Relaxed structures from a DFT study of Ru(CH2CHCHCH2)(PhEt) adsorbed on Ru(10-15) precovered with 11.8 H per nm²

They can include metastable forms and reference structures, such as a clean host or a free molecule. Learned potentials proposed many of the starting structures, and made any amorphous part.

A slab (C12H36Ru101), relaxed in rev-vdW-DF2 with the first 50 atoms held:
149
Lattice="14.2115 0 0 -6.4626 11.9131 0 0 0 27.5" pbc="T T F"
Ru 7.378 0.919 6
Ru 6.086 3.301 6
Ru 4.793 5.684 6
Ru 3.501 8.067 6
Ru 2.208 10.449 6
Ru 0.273 0.148 6.134
Ru -1.02 2.53 6.134
Ru -2.312 4.913 6.134
Ru -3.605 7.296 6.134
Ru -4.897 9.678 6.134
Ru 4.793 1.058 6.803
Ru 3.501 3.441 6.803
Ru 2.208 5.824 6.803
Ru 0.916 8.206 6.803
Ru -0.377 10.589 6.803
Ru 11.899 0.287 6.937
Ru 10.607 2.67 6.937
Ru 9.314 5.053 6.937
Ru 8.022 7.435 6.937
Ru 6.729 9.818 6.937
Ru 2.208 1.198 7.607
Ru 0.916 3.581 7.607
Ru -0.377 5.963 7.607
Ru -1.669 8.346 7.607
Ru -2.962 10.729 7.607
Ru 9.314 0.427 7.741
Ru 8.022 2.81 7.741
Ru 6.729 5.192 7.741
Ru 5.437 7.575 7.741
Ru 4.144 9.957 7.741
Ru -0.377 1.338 8.41
Ru -1.669 3.72 8.41
Ru -2.962 6.103 8.41
Ru -4.254 8.485 8.41
Ru -5.547 10.868 8.41
Ru 6.729 0.567 8.544
Ru 5.437 2.949 8.544
Ru 4.144 5.332 8.544
Ru 2.852 7.714 8.544
Ru 1.559 10.097 8.544
Ru 11.25 1.477 9.214
Ru 9.957 3.86 9.214
Ru 8.665 6.242 9.214
Ru 7.372 8.625 9.214
Ru 6.08 11.008 9.214
Ru 4.144 0.706 9.348
Ru 2.852 3.089 9.348
Ru 1.559 5.471 9.348
Ru 0.267 7.854 9.348
Ru -1.026 10.237 9.348
Ru 8.664 1.619 10.004
Ru 7.374 3.996 10.011
Ru 6.08 6.378 10.007
Ru 4.784 8.76 10.01
Ru 3.483 11.143 10.006
Ru 1.558 0.846 10.117
Ru 0.266 3.226 10.118
Ru -1.032 5.608 10.111
Ru -2.315 7.987 10.119
Ru -3.619 10.374 10.12
Ru 6.071 1.769 10.78
Ru 4.779 4.131 10.764
Ru 3.479 6.516 10.786
Ru 2.193 8.892 10.761
Ru 0.893 11.284 10.768
Ru 13.165 0.971 10.939
Ru 10.581 5.753 10.936
Ru 11.883 3.376 10.961
Ru 9.291 8.109 10.96
Ru 8.004 10.519 10.979
Ru 3.466 1.918 11.615
Ru 2.197 4.239 11.62
Ru 0.853 6.672 11.599
Ru -0.389 9.021 11.627
Ru -1.698 11.417 11.599
Ru 10.585 1.124 11.703
Ru 9.299 3.494 11.736
Ru 7.985 5.874 11.72
Ru 6.715 8.253 11.701
Ru 5.378 10.633 11.719
Ru 0.877 2.034 12.361
Ru -0.369 4.411 12.375
Ru -1.714 6.77 12.374
Ru -2.974 9.19 12.383
Ru -4.282 11.55 12.386
Ru 7.982 1.204 12.485
Ru 6.735 3.668 12.546
Ru 5.389 5.995 12.471
Ru 2.769 10.773 12.5
Ru 4.079 8.378 12.551
H 3.809 0.601 13.04
H -1.373 9.95 13.049
Ru 11.237 4.588 13.15
H 1.338 5.091 13.097
Ru 8.662 9.363 13.139
H 9.62 0.515 13.211
Ru 12.527 2.182 13.176
H 5.75 7.846 13.183
Ru 7.406 11.72 13.193
Ru 5.467 1.437 13.329
Ru 4.186 3.819 13.282
Ru 2.829 6.184 13.338
Ru 9.881 6.933 13.252
Ru 1.533 8.57 13.282
H 4.296 10.062 13.266
Ru 0.282 10.931 13.306
H 5.961 10.805 13.392
H -0.047 3.066 13.611
H -1.328 5.443 13.64
H -2.67 7.808 13.581
H 1.18 0.691 13.682
H -3.895 10.162 13.659
H 6.973 2.318 13.84
Ru 8.786 4.63 14.068
H 3.78 7.447 14.111
H 7.754 10.414 14.324
H 9.561 1.944 14.384
H 1.711 7.111 14.367
H 5.977 0.161 14.481
H 4.686 2.563 14.483
H 3.522 4.997 14.49
H 0.872 9.744 14.505
H 6.486 6.406 14.643
C 8.399 7.47 14.835
H 7.856 8.447 14.843
H 11.305 0.32 14.871
C 12.261 0.832 15.005
C 9.759 2.856 14.956
C 11.219 3.151 15.035
C 7.529 6.282 14.96
C 12.286 2.219 15.315
C 9.704 7.41 15.418
H 13.05 0.221 15.465
H 11.468 4.13 15.482
H -3.938 8.315 15.627
H -1.037 2.627 15.809
H 5.918 4.247 15.817
H 9.276 2.736 15.939
C 7.787 5.27 15.935
C 10.095 6.177 16.004
C 9.152 5.181 16.333
H -3.083 6.066 16.34
C 6.696 4.458 16.571
H 7.098 3.482 16.892
H 9.46 4.377 17.002
H 5.629 6.15 17.441
C 6.067 5.194 17.762
H 5.266 4.588 18.21
H 6.815 5.406 18.541

A slab (C12H36Ru101), relaxed in rev-vdW-DF2 with the first 50 atoms held:
149
Lattice="14.2115 0 0 -6.4626 11.9131 0 0 0 27.5" pbc="T T F"
Ru 7.378 0.919 6
Ru 6.086 3.301 6
Ru 4.793 5.684 6
Ru 3.501 8.067 6
Ru 2.208 10.449 6
Ru 0.273 0.148 6.134
Ru -1.02 2.53 6.134
Ru -2.312 4.913 6.134
Ru -3.605 7.296 6.134
Ru -4.897 9.678 6.134
Ru 4.793 1.058 6.803
Ru 3.501 3.441 6.803
Ru 2.208 5.824 6.803
Ru 0.916 8.206 6.803
Ru -0.377 10.589 6.803
Ru 11.899 0.287 6.937
Ru 10.607 2.67 6.937
Ru 9.314 5.053 6.937
Ru 8.022 7.435 6.937
Ru 6.729 9.818 6.937
Ru 2.208 1.198 7.607
Ru 0.916 3.581 7.607
Ru -0.377 5.963 7.607
Ru -1.669 8.346 7.607
Ru -2.962 10.729 7.607
Ru 9.314 0.427 7.741
Ru 8.022 2.81 7.741
Ru 6.729 5.192 7.741
Ru 5.437 7.575 7.741
Ru 4.144 9.957 7.741
Ru -0.377 1.338 8.41
Ru -1.669 3.72 8.41
Ru -2.962 6.103 8.41
Ru -4.254 8.485 8.41
Ru -5.547 10.868 8.41
Ru 6.729 0.567 8.544
Ru 5.437 2.949 8.544
Ru 4.144 5.332 8.544
Ru 2.852 7.714 8.544
Ru 1.559 10.097 8.544
Ru 11.25 1.477 9.214
Ru 9.957 3.86 9.214
Ru 8.665 6.242 9.214
Ru 7.372 8.625 9.214
Ru 6.08 11.008 9.214
Ru 4.144 0.706 9.348
Ru 2.852 3.089 9.348
Ru 1.559 5.471 9.348
Ru 0.267 7.854 9.348
Ru -1.026 10.237 9.348
Ru 8.668 1.622 10.007
Ru 7.373 3.993 10.009
Ru 6.083 6.372 9.997
Ru 4.783 8.756 10.009
Ru 3.489 11.141 10.003
Ru 1.56 0.844 10.12
Ru 0.263 3.227 10.119
Ru -1.033 5.608 10.115
Ru -2.321 7.985 10.121
Ru -3.619 10.374 10.121
Ru 6.071 1.766 10.78
Ru 4.779 4.13 10.761
Ru 3.489 6.519 10.781
Ru 2.189 8.89 10.758
Ru 0.901 11.28 10.78
Ru 13.167 0.972 10.935
Ru 10.578 5.751 10.927
Ru 11.88 3.378 10.964
Ru 9.289 8.118 10.958
Ru 8.008 10.526 10.975
Ru 3.463 1.917 11.616
Ru 2.198 4.243 11.619
Ru 0.873 6.654 11.606
Ru -0.406 9.039 11.621
Ru -1.694 11.414 11.604
Ru 10.585 1.114 11.706
Ru 9.292 3.498 11.743
Ru 7.977 5.875 11.716
Ru 6.729 8.238 11.7
Ru 5.378 10.643 11.72
Ru 0.869 2.035 12.362
Ru -0.376 4.393 12.383
Ru -1.721 6.767 12.4
Ru -2.993 9.204 12.389
Ru -4.286 11.555 12.391
Ru 7.987 1.205 12.488
Ru 6.73 3.665 12.542
Ru 5.393 5.99 12.472
Ru 4.07 8.38 12.522
Ru 2.782 10.763 12.477
H 5.688 9.122 12.917
H 3.81 0.599 13.042
H -0.131 7.669 12.997
H -1.398 10.025 13.04
H 1.266 5.269 13.061
Ru 8.638 9.361 13.145
H 9.634 0.511 13.211
Ru 12.521 2.183 13.18
Ru 11.226 4.585 13.151
Ru 9.887 6.936 13.234
Ru 7.378 11.734 13.182
Ru 5.468 1.43 13.329
Ru 4.177 3.792 13.284
Ru 2.879 6.166 13.333
Ru 1.599 8.586 13.293
Ru 0.296 10.948 13.31
H 5.768 11.039 13.385
H -0.025 3.072 13.622
H -1.349 5.432 13.647
H -2.677 7.807 13.586
H 1.184 0.669 13.671
H -3.919 10.155 13.673
H 6.973 2.326 13.836
H 4.386 7.034 13.837
Ru 8.762 4.66 14.074
H 7.627 10.372 14.274
H 9.554 1.969 14.39
H 5.991 0.17 14.492
H 4.673 2.541 14.488
H 3.36 4.873 14.48
H 6.488 6.581 14.511
H 2.089 7.304 14.471
H 1.002 9.788 14.496
C 8.443 7.525 14.806
H 11.3 0.372 14.935
C 7.501 6.388 14.889
H 7.956 8.536 14.885
C 9.742 2.886 14.958
C 11.198 3.196 15.041
C 12.255 0.889 15.056
C 12.277 2.279 15.326
C 9.73 7.358 15.413
H 13.052 0.286 15.511
H 11.437 4.179 15.483
H 5.749 4.414 15.627
H -3.857 8.219 15.649
H -1.044 2.709 15.798
H 9.258 2.766 15.94
C 7.643 5.364 15.872
C 9.999 6.103 16.027
C 8.973 5.188 16.344
C 6.473 4.613 16.437
H -3.205 5.924 16.41
H 6.807 3.629 16.807
H 9.188 4.379 17.042
H 5.403 6.365 17.177
C 5.778 5.402 17.555
H 4.92 4.838 17.948
H 6.467 5.607 18.389

A slab (C12H36Ru101), relaxed in rev-vdW-DF2 with the first 50 atoms held:
149
Lattice="14.2115 0 0 -6.4626 11.9131 0 0 0 27.5" pbc="T T F"
Ru 7.378 0.919 6
Ru 6.086 3.301 6
Ru 4.793 5.684 6
Ru 3.501 8.067 6
Ru 2.208 10.449 6
Ru 0.273 0.148 6.134
Ru -1.02 2.53 6.134
Ru -2.312 4.913 6.134
Ru -3.605 7.296 6.134
Ru -4.897 9.678 6.134
Ru 4.793 1.058 6.803
Ru 3.501 3.441 6.803
Ru 2.208 5.824 6.803
Ru 0.916 8.206 6.803
Ru -0.377 10.589 6.803
Ru 11.899 0.287 6.937
Ru 10.607 2.67 6.937
Ru 9.314 5.053 6.937
Ru 8.022 7.435 6.937
Ru 6.729 9.818 6.937
Ru 2.208 1.198 7.607
Ru 0.916 3.581 7.607
Ru -0.377 5.963 7.607
Ru -1.669 8.346 7.607
Ru -2.962 10.729 7.607
Ru 9.314 0.427 7.741
Ru 8.022 2.81 7.741
Ru 6.729 5.192 7.741
Ru 5.437 7.575 7.741
Ru 4.144 9.957 7.741
Ru -0.377 1.338 8.41
Ru -1.669 3.72 8.41
Ru -2.962 6.103 8.41
Ru -4.254 8.485 8.41
Ru -5.547 10.868 8.41
Ru 6.729 0.567 8.544
Ru 5.437 2.949 8.544
Ru 4.144 5.332 8.544
Ru 2.852 7.714 8.544
Ru 1.559 10.097 8.544
Ru 11.25 1.477 9.214
Ru 9.957 3.86 9.214
Ru 8.665 6.242 9.214
Ru 7.372 8.625 9.214
Ru 6.08 11.008 9.214
Ru 4.144 0.706 9.348
Ru 2.852 3.089 9.348
Ru 1.559 5.471 9.348
Ru 0.267 7.854 9.348
Ru -1.026 10.237 9.348
Ru 8.666 1.62 10.004
Ru 7.372 3.993 10.011
Ru 6.082 6.378 10.006
Ru 4.782 8.76 10.012
Ru 3.484 11.143 10.007
Ru 1.56 0.846 10.117
Ru 0.266 3.225 10.119
Ru -1.034 5.608 10.113
Ru -2.316 7.988 10.117
Ru -3.616 10.377 10.117
Ru 6.071 1.768 10.779
Ru 4.78 4.13 10.764
Ru 3.48 6.516 10.787
Ru 2.193 8.893 10.767
Ru 0.892 11.284 10.762
Ru 13.165 0.97 10.94
Ru 10.579 5.751 10.932
Ru 11.882 3.378 10.962
Ru 9.295 8.11 10.961
Ru 8.003 10.521 10.978
Ru 3.462 1.92 11.616
Ru 2.196 4.245 11.622
Ru 0.868 6.65 11.588
Ru -0.412 9.059 11.628
Ru -1.686 11.394 11.611
Ru 10.581 1.12 11.704
Ru 9.298 3.493 11.736
Ru 7.985 5.872 11.719
Ru 6.717 8.254 11.7
Ru 5.381 10.633 11.72
Ru 0.876 2.036 12.361
Ru -0.37 4.394 12.379
Ru -1.714 6.785 12.399
Ru -2.986 9.199 12.357
Ru -4.269 11.541 12.384
Ru 7.978 1.201 12.482
Ru 6.732 3.663 12.549
Ru 5.396 5.995 12.47
Ru 2.763 10.776 12.501
Ru 4.089 8.377 12.55
H 3.819 0.563 13.026
H -0.197 7.757 13.039
Ru 11.238 4.587 13.147
H 1.348 5.097 13.112
Ru 8.666 9.361 13.139
H 9.623 0.517 13.211
Ru 12.522 2.18 13.176
H 5.76 7.847 13.185
Ru 7.412 11.72 13.191
Ru 5.462 1.425 13.327
Ru 4.188 3.815 13.282
Ru 2.843 6.182 13.342
Ru 9.876 6.94 13.254
Ru 1.538 8.573 13.297
H 4.293 10.065 13.262
Ru 0.273 10.934 13.296
H 5.969 10.8 13.39
H -0.051 3.062 13.62
H -1.337 5.441 13.64
H -2.675 7.803 13.584
H 1.185 0.691 13.677
H -3.879 10.178 13.656
H 6.966 2.317 13.84
Ru 8.789 4.631 14.069
H 3.811 7.432 14.107
H 7.769 10.418 14.327
H 9.551 1.94 14.383
H 1.777 7.131 14.399
H 5.945 0.144 14.479
H 4.676 2.55 14.479
H 3.527 4.993 14.495
H 0.864 9.74 14.502
H 6.477 6.392 14.647
C 8.384 7.467 14.835
H 7.835 8.44 14.844
H 11.306 0.311 14.869
C 12.259 0.826 15.006
C 9.752 2.85 14.955
C 11.213 3.143 15.035
C 7.521 6.273 14.96
C 12.28 2.212 15.316
C 9.691 7.413 15.414
H 13.05 0.216 15.467
H 11.463 4.122 15.48
H -3.957 8.321 15.631
H -1.044 2.622 15.81
H 5.916 4.244 15.829
H 9.27 2.731 15.939
C 7.787 5.262 15.935
C 10.092 6.177 15.988
C 9.155 5.178 16.325
H -3.082 6.069 16.315
C 6.703 4.444 16.575
H 7.107 3.464 16.88
H 9.47 4.376 16.993
H 5.653 6.128 17.483
C 6.092 5.166 17.785
H 5.294 4.556 18.234
H 6.85 5.365 18.557

A slab (C12H36Ru101), relaxed in rev-vdW-DF2 with the first 50 atoms held:
149
Lattice="14.2115 0 0 -6.4626 11.9131 0 0 0 27.5" pbc="T T F"
Ru 7.378 0.919 6
Ru 6.086 3.301 6
Ru 4.793 5.684 6
Ru 3.501 8.067 6
Ru 2.208 10.449 6
Ru 0.273 0.148 6.134
Ru -1.02 2.53 6.134
Ru -2.312 4.913 6.134
Ru -3.605 7.296 6.134
Ru -4.897 9.678 6.134
Ru 4.793 1.058 6.803
Ru 3.501 3.441 6.803
Ru 2.208 5.824 6.803
Ru 0.916 8.206 6.803
Ru -0.377 10.589 6.803
Ru 11.899 0.287 6.937
Ru 10.607 2.67 6.937
Ru 9.314 5.053 6.937
Ru 8.022 7.435 6.937
Ru 6.729 9.818 6.937
Ru 2.208 1.198 7.607
Ru 0.916 3.581 7.607
Ru -0.377 5.963 7.607
Ru -1.669 8.346 7.607
Ru -2.962 10.729 7.607
Ru 9.314 0.427 7.741
Ru 8.022 2.81 7.741
Ru 6.729 5.192 7.741
Ru 5.437 7.575 7.741
Ru 4.144 9.957 7.741
Ru -0.377 1.338 8.41
Ru -1.669 3.72 8.41
Ru -2.962 6.103 8.41
Ru -4.254 8.485 8.41
Ru -5.547 10.868 8.41
Ru 6.729 0.567 8.544
Ru 5.437 2.949 8.544
Ru 4.144 5.332 8.544
Ru 2.852 7.714 8.544
Ru 1.559 10.097 8.544
Ru 11.25 1.477 9.214
Ru 9.957 3.86 9.214
Ru 8.665 6.242 9.214
Ru 7.372 8.625 9.214
Ru 6.08 11.008 9.214
Ru 4.144 0.706 9.348
Ru 2.852 3.089 9.348
Ru 1.559 5.471 9.348
Ru 0.267 7.854 9.348
Ru -1.026 10.237 9.348
Ru 8.664 1.619 10.005
Ru 7.373 3.995 10.012
Ru 6.083 6.377 10.008
Ru 4.783 8.759 10.012
Ru 3.483 11.143 10.005
Ru 1.56 0.846 10.119
Ru 0.266 3.226 10.119
Ru -1.035 5.612 10.121
Ru -2.321 7.984 10.113
Ru -3.615 10.373 10.127
Ru 6.071 1.769 10.781
Ru 4.781 4.131 10.765
Ru 3.483 6.516 10.784
Ru 2.195 8.894 10.769
Ru 0.895 11.284 10.769
Ru 13.165 0.969 10.937
Ru 10.579 5.747 10.922
Ru 11.883 3.375 10.961
Ru 9.288 8.111 10.951
Ru 8.005 10.519 10.979
Ru 3.467 1.918 11.616
Ru 2.197 4.246 11.62
Ru 0.874 6.648 11.593
Ru -0.415 9.034 11.629
Ru -1.696 11.422 11.604
Ru 10.586 1.124 11.703
Ru 9.296 3.493 11.737
Ru 7.984 5.871 11.722
Ru 6.716 8.249 11.701
Ru 5.38 10.633 11.718
Ru 0.875 2.035 12.362
Ru -0.371 4.398 12.38
Ru -1.737 6.776 12.376
Ru -2.996 9.174 12.36
Ru -4.278 11.558 12.386
Ru 7.983 1.206 12.486
Ru 6.737 3.676 12.55
Ru 5.397 5.992 12.473
Ru 2.779 10.78 12.498
Ru 4.091 8.376 12.551
H 3.816 0.6 13.047
H -0.157 7.706 13.02
H -1.4 10.01 13.034
Ru 11.243 4.601 13.14
H 1.33 5.127 13.096
Ru 8.675 9.35 13.136
H 9.623 0.527 13.212
Ru 12.526 2.176 13.176
Ru 9.916 6.944 13.196
H 5.766 7.849 13.187
Ru 7.407 11.721 13.191
Ru 5.468 1.442 13.332
Ru 4.19 3.819 13.283
Ru 2.849 6.182 13.343
Ru 1.551 8.575 13.296
H 4.299 10.06 13.268
Ru 0.288 10.94 13.306
H 5.967 10.798 13.388
H -0.045 3.071 13.621
H -1.346 5.447 13.644
H 1.183 0.687 13.684
H -3.908 10.144 13.662
H 6.98 2.325 13.837
Ru 8.808 4.661 14.07
H 3.859 7.394 14.102
H 7.748 10.41 14.307
H 9.548 1.957 14.396
H 1.814 7.152 14.413
H 5.994 0.171 14.485
H 4.699 2.575 14.49
H 3.523 4.988 14.497
H 0.988 9.807 14.505
H 6.601 6.539 14.684
C 8.547 7.546 14.833
H 11.29 0.31 14.856
H 8.031 8.542 14.901
C 12.248 0.817 14.994
C 9.761 2.873 14.955
C 11.224 3.146 15.041
C 7.641 6.389 14.99
C 12.281 2.201 15.313
C 9.876 7.443 15.371
H 13.032 0.199 15.453
H 11.487 4.117 15.49
H -3.717 8.326 15.532
H -1.039 2.6 15.81
H 9.268 2.783 15.936
H 5.992 4.41 15.888
C 7.897 5.369 15.954
C 10.237 6.211 15.964
C 9.272 5.238 16.308
H -2.938 6.07 16.28
C 6.799 4.59 16.619
H 7.178 3.599 16.922
H 9.572 4.429 16.974
H 5.821 6.312 17.537
C 6.234 5.337 17.836
H 5.427 4.756 18.304
H 7.014 5.515 18.592

A slab (C12H36Ru101), relaxed in rev-vdW-DF2 with the first 50 atoms held:
149
Lattice="14.2115 0 0 -6.4626 11.9131 0 0 0 27.5" pbc="T T F"
Ru 7.378 0.919 6
Ru 6.086 3.301 6
Ru 4.793 5.684 6
Ru 3.501 8.067 6
Ru 2.208 10.449 6
Ru 0.273 0.148 6.134
Ru -1.02 2.53 6.134
Ru -2.312 4.913 6.134
Ru -3.605 7.296 6.134
Ru -4.897 9.678 6.134
Ru 4.793 1.058 6.803
Ru 3.501 3.441 6.803
Ru 2.208 5.824 6.803
Ru 0.916 8.206 6.803
Ru -0.377 10.589 6.803
Ru 11.899 0.287 6.937
Ru 10.607 2.67 6.937
Ru 9.314 5.053 6.937
Ru 8.022 7.435 6.937
Ru 6.729 9.818 6.937
Ru 2.208 1.198 7.607
Ru 0.916 3.581 7.607
Ru -0.377 5.963 7.607
Ru -1.669 8.346 7.607
Ru -2.962 10.729 7.607
Ru 9.314 0.427 7.741
Ru 8.022 2.81 7.741
Ru 6.729 5.192 7.741
Ru 5.437 7.575 7.741
Ru 4.144 9.957 7.741
Ru -0.377 1.338 8.41
Ru -1.669 3.72 8.41
Ru -2.962 6.103 8.41
Ru -4.254 8.485 8.41
Ru -5.547 10.868 8.41
Ru 6.729 0.567 8.544
Ru 5.437 2.949 8.544
Ru 4.144 5.332 8.544
Ru 2.852 7.714 8.544
Ru 1.559 10.097 8.544
Ru 11.25 1.477 9.214
Ru 9.957 3.86 9.214
Ru 8.665 6.242 9.214
Ru 7.372 8.625 9.214
Ru 6.08 11.008 9.214
Ru 4.144 0.706 9.348
Ru 2.852 3.089 9.348
Ru 1.559 5.471 9.348
Ru 0.267 7.854 9.348
Ru -1.026 10.237 9.348
Ru 8.666 1.618 10.018
Ru 7.37 4.001 10.02
Ru 6.08 6.38 10.021
Ru 4.789 8.766 10.019
Ru 3.496 11.149 10.021
Ru 1.564 0.846 10.119
Ru 0.271 3.23 10.12
Ru -1.023 5.616 10.117
Ru -2.318 7.992 10.111
Ru -3.604 10.373 10.116
Ru 6.066 1.75 10.765
Ru 4.773 4.132 10.765
Ru 3.482 6.516 10.765
Ru 2.188 8.898 10.769
Ru 0.895 11.28 10.766
Ru 13.171 0.979 10.95
Ru 11.879 3.36 10.949
Ru 10.58 5.738 10.94
Ru 9.285 8.125 10.939
Ru 8 10.511 10.948
Ru 3.485 1.894 11.62
Ru 2.196 4.274 11.62
Ru 0.908 6.656 11.621
Ru -0.378 9.048 11.636
Ru -1.685 11.43 11.619
Ru 10.584 1.119 11.732
Ru 9.287 3.5 11.729
Ru 8.003 5.882 11.722
Ru 6.703 8.257 11.732
Ru 5.414 10.645 11.733
Ru 0.888 2.026 12.377
Ru -0.394 4.413 12.376
Ru -1.726 6.773 12.375
Ru -3.021 9.159 12.374
Ru -4.274 11.559 12.377
Ru 7.959 1.233 12.511
Ru 6.657 3.614 12.512
Ru 5.373 5.999 12.512
Ru 4.082 8.385 12.51
Ru 2.798 10.768 12.51
Ru 12.571 2.194 13.149
Ru 11.277 4.592 13.145
Ru 9.988 6.964 13.148
H -1.375 8.505 13.097
Ru 8.699 9.33 13.145
Ru 7.399 11.724 13.149
H 9.591 0.581 13.242
H 8.296 2.95 13.231
H 6.996 5.349 13.224
H 5.707 7.721 13.248
H 4.423 10.111 13.247
Ru 5.439 1.401 13.285
Ru 4.14 3.798 13.287
Ru 2.858 6.171 13.287
Ru 1.589 8.559 13.293
Ru 0.283 10.962 13.295
H 1.28 0.682 13.644
H -0.021 3.08 13.644
H -1.341 5.461 13.669
H -3.91 10.19 13.67
H 12.645 0.69 14.162
H 11.385 3.099 14.174
H 10.145 5.503 14.215
H 8.82 7.863 14.205
H 7.488 10.227 14.163
H 4.618 2.505 14.441
H 5.959 0.158 14.481
H 3.401 4.937 14.48
H 2.17 7.327 14.481
H 0.935 9.763 14.474
H 8.184 0.363 15.645
H 9.403 3.416 15.586
H 8.149 5.563 15.56
H 10.435 1.445 15.667
C 8.372 3.434 15.941
C 7.651 4.662 15.923
C 6.311 4.732 16.381
H 5.775 5.682 16.369
C 8.492 0.94 16.539
C 7.768 2.261 16.481
C 10.015 1.014 16.588
H 10.44 0.006 16.69
C 6.422 2.342 16.948
C 5.712 3.572 16.938
H 4.696 3.617 17.334
H 8.108 0.373 17.403
H 5.96 1.455 17.387
H 10.357 1.623 17.439
Ru 7.632 3.905 18.008
H 8.503 6.586 18.565
C 8.579 5.59 19.007
H 9.601 5.287 19.252
C 8.532 2.912 19.711
H 8.422 1.831 19.821
H 9.565 3.263 19.799
C 7.473 5.118 19.777
H 6.589 5.736 19.953
C 7.446 3.737 20.14
H 6.546 3.318 20.596

A slab (C12H36Ru101), relaxed in rev-vdW-DF2 with the first 50 atoms held:
149
Lattice="14.2115 0 0 -6.4626 11.9131 0 0 0 27.5" pbc="T T F"
Ru 7.378 0.919 6
Ru 6.086 3.301 6
Ru 4.793 5.684 6
Ru 3.501 8.067 6
Ru 2.208 10.449 6
Ru 0.273 0.148 6.134
Ru -1.02 2.53 6.134
Ru -2.312 4.913 6.134
Ru -3.605 7.296 6.134
Ru -4.897 9.678 6.134
Ru 4.793 1.058 6.803
Ru 3.501 3.441 6.803
Ru 2.208 5.824 6.803
Ru 0.916 8.206 6.803
Ru -0.377 10.589 6.803
Ru 11.899 0.287 6.937
Ru 10.607 2.67 6.937
Ru 9.314 5.053 6.937
Ru 8.022 7.435 6.937
Ru 6.729 9.818 6.937
Ru 2.208 1.198 7.607
Ru 0.916 3.581 7.607
Ru -0.377 5.963 7.607
Ru -1.669 8.346 7.607
Ru -2.962 10.729 7.607
Ru 9.314 0.427 7.741
Ru 8.022 2.81 7.741
Ru 6.729 5.192 7.741
Ru 5.437 7.575 7.741
Ru 4.144 9.957 7.741
Ru -0.377 1.338 8.41
Ru -1.669 3.72 8.41
Ru -2.962 6.103 8.41
Ru -4.254 8.485 8.41
Ru -5.547 10.868 8.41
Ru 6.729 0.567 8.544
Ru 5.437 2.949 8.544
Ru 4.144 5.332 8.544
Ru 2.852 7.714 8.544
Ru 1.559 10.097 8.544
Ru 11.25 1.477 9.214
Ru 9.957 3.86 9.214
Ru 8.665 6.242 9.214
Ru 7.372 8.625 9.214
Ru 6.08 11.008 9.214
Ru 4.144 0.706 9.348
Ru 2.852 3.089 9.348
Ru 1.559 5.471 9.348
Ru 0.267 7.854 9.348
Ru -1.026 10.237 9.348
Ru 8.668 1.625 10.009
Ru 7.375 3.997 10.013
Ru 6.088 6.379 10.003
Ru 4.785 8.757 10
Ru 3.485 11.148 10
Ru 1.557 0.841 10.121
Ru 0.262 3.222 10.121
Ru -1.029 5.607 10.116
Ru -2.323 7.986 10.12
Ru -3.621 10.374 10.124
Ru 6.07 1.769 10.781
Ru 4.778 4.132 10.758
Ru 3.49 6.521 10.781
Ru 2.195 8.892 10.767
Ru 0.898 11.282 10.775
Ru 13.166 0.972 10.93
Ru 10.582 5.752 10.925
Ru 9.293 8.113 10.944
Ru 11.882 3.375 10.959
Ru 8.006 10.52 10.972
Ru 3.459 1.915 11.617
Ru 2.197 4.243 11.616
Ru 0.873 6.655 11.604
Ru -0.41 9.039 11.611
Ru -1.697 11.41 11.604
Ru 10.584 1.113 11.71
Ru 7.978 5.87 11.728
Ru 6.697 8.261 11.695
Ru 5.377 10.622 11.692
Ru 9.285 3.503 11.756
Ru 0.873 2.02 12.367
Ru -0.374 4.389 12.383
Ru -1.728 6.765 12.392
Ru -2.992 9.194 12.394
Ru -4.298 11.551 12.393
Ru 7.981 1.209 12.488
Ru 6.72 3.657 12.533
Ru 5.392 6.006 12.469
Ru 4.133 8.391 12.499
Ru 2.79 10.795 12.488
H 3.812 0.591 13.035
H -0.04 7.711 13.046
H -1.407 10.017 13.037
Ru 11.229 4.587 13.141
H 1.259 5.283 13.056
Ru 8.631 9.341 13.141
H 9.63 0.537 13.231
Ru 12.522 2.168 13.172
Ru 9.898 6.919 13.221
Ru 7.349 11.688 13.184
Ru 5.465 1.43 13.328
Ru 4.169 3.792 13.283
Ru 2.877 6.17 13.322
Ru 1.59 8.585 13.322
Ru 0.283 10.952 13.305
H 5.843 10.764 13.384
H -0.026 3.07 13.615
H -1.34 5.423 13.638
H -2.685 7.805 13.596
H 1.147 0.661 13.666
H -3.927 10.145 13.666
H 6.977 2.342 13.839
H 4.401 7.026 13.823
H 3.154 9.434 13.804
Ru 8.781 4.661 14.137
H 7.696 10.374 14.305
H 6.496 6.797 14.364
H 5.979 0.166 14.492
H 9.585 1.996 14.453
H 4.636 2.521 14.479
H 3.312 4.865 14.462
H 2.021 7.258 14.465
H 0.789 9.692 14.489
C 7.449 6.498 14.824
C 8.502 7.53 14.806
H 11.307 0.324 14.893
C 12.28 0.804 15.016
C 9.852 2.915 14.983
C 11.328 3.149 14.987
H 8.138 8.585 14.97
C 12.361 2.19 15.309
H 5.514 4.579 15.349
H 11.636 4.135 15.38
C 9.752 7.161 15.402
H 13.053 0.167 15.469
H -3.751 7.918 15.744
H -0.945 2.576 15.789
C 7.401 5.465 15.8
C 9.816 5.823 15.943
H 9.456 2.833 16.008
C 6.117 4.834 16.242
C 8.654 5.109 16.344
H 10.775 5.496 16.347
H 5.044 6.699 16.604
H 6.327 3.881 16.754
H 8.717 4.306 17.079
C 5.297 5.77 17.138
H 4.355 5.287 17.431
H 5.849 6.038 18.051
